DFT results

| crystal | space group | theory | result |
|---|---|---|---|
| InPd3Sr2Sb4 | P-4m2 | r2SCAN+rVV10 | reflectance (λ = 450 nm) 41 %; reflectance (λ = 550 nm) 40 %; reflectance (λ = 633 nm) 42 %; reflectance (λ = 650 nm) 43 % |
| Sc2GeS4 | Pnma | r2SCAN | hole effective mass along the b axis 0.38 m_e; c-axis hole mass mh,c 0.57 m_e; hole effective mass along the a axis 1.8 m_e |